Simulation summary

Within HSE06 on r2SCAN+rVV10 geometries, a rock-salt ZnO supercell with 1 of its 16 Zn atoms replaced by Be (space group R3m, zero stress) (remark: not checked against measurements) is found to have a calculated band gap of 2.90 eV.
Within HSE06 on r2SCAN+rVV10 geometries, Gd-doped polar orthorhombic HfO2 (Pca2₁) with Gd on 6.25% of cation sites and charge-compensating vacancies on 1.56% of O sites ((111) film, εxx = εyy = +2%, single SQS cell (Hf30Gd2O63), lowest unconstrained switching pathway found, 32 f.u. switched) (remark: 4f levels left out) is found to have a calculated band gap (at the transition state) of 4.93 eV.
polar orthorhombic (Pca21) Hf0.5Zr0.5O2 with Ba on 3.12% of the cation sites and compensating vacancies on 1.56% of the O sites (clamped to the polar phase's (001) plane at -1% biaxial strain, in its own lowest orientation, one quasi-random Zr16Hf15BaO63 cell) was studied in HSE06 on r2SCAN+rVV10 geometries (remark: not checked against measurements), where its calculated band gap (counting any defect levels) equals 5.46 eV.
polar orthorhombic (Pca21) ZrO2 with Al on 12.5% of the cation sites and compensating vacancies on 3.12% of the O sites ((111) film at +2% biaxial strain, one quasi-random Zr28Al4O62 cell) was studied in HSE06 on r2SCAN+rVV10 geometries (remark: not checked against measurements; the polar phase is strongly distorted), where its calculated band gap (counting any defect levels) equals 5.39 eV.